crystal	space group	system	method	remark	result
MgZnO₂ (magnesium zinc oxide)	R-3m, #166	(11-20) slab, 7.5 Å thick layer	PBEsol	-	mean distance to the closest neighbouring atom 2.037 Å; slab thickness between the outermost nuclei 5.930 Å; shortest interatomic distance 1.998 Å
Zn₄TeSe₂O	P-42m, #111	-	MACE-MPA-0 (machine-learned potential)	-	ΔEf -0.75 eV/atom
Ge3Si3N8	R3	B substituting for Si, 1 in 6	SCAN	doubtful	net spin magnetisation per cell 0.249 Bohr magnetons; highest spin moment of any atom 0.102 Bohr magnetons
HfO2	P42/nmc	(100) surface, 9.0 Å film	r2SCAN	-	ionization energy 5.29 eV
Sc2Ge2S5	P-3m1	sheet, 2 layers	LDA	-	CBM depth below vacuum 5.27 eV
Ga4TeSeS2	P3m1	neutral Te-on-Ga antisite (site 4 of 4), 32-atom cell	PBE+D3(BJ)	doubtful: the moment doesn't fit the electron count, so bands are partly filled on this k-mesh	net spin magnetisation per cell 0.556 Bohr magnetons; highest spin moment of any atom 0.087 Bohr magnetons
InAlSb2	P3m1	(11-20) surface, 9.1 Å film	PBE	-	mean distance to the closest neighbouring atom 2.720 Å; slab thickness between the outermost nuclei 7.609 Å; shortest interatomic distance 2.658 Å
Ta₃NbC₄ (tantalum niobium carbide)	Cmmm, #65	Mo-for-Ta substitution (MoTa) (site 2 of 2), 1/12 substitution	PET-OMAD-S (machine-learned potential)	-	substitutional energy 1.60 eV
NaSb₂ (sodium antimonide)	Fd-3m, #227	neutral Na vacancy (VNa), 48-atom host supercell, Sb-rich regime	PET-OMAD-S (machine-learned potential)	doubtful: the cell's symmetry or starting geometry may have kept it from a lower structure	formation energy E_f 0.45 eV
δ′-Ti₂N	I4₁/amd, #141	(001) slab, 8.8 Å thick layer	PW91	-	density of states at the Fermi level 0.497 states/eV per atom
CoCuSi₄ (cobalt copper silicide)	R-3m, #166	Ge-for-Si substitution (GeSi) (10-fold site), +4.5% biaxial strain in the (0001) plane (cubic {111}), 1 in 16 substituted	SCAN	doubtful: it includes the strain energy of another functional's geometry	substitutional energy 0.21 eV
PtSSe	P-3m1, #164	Br-for-S substitution (BrS), 1/8 substitution	r²SCAN+rVV10	doubtful: it relaxed to a cell whose proportions differ from the given one's by over 8%	DOS within ~0.4 eV of EF 0.197 states/eV per atom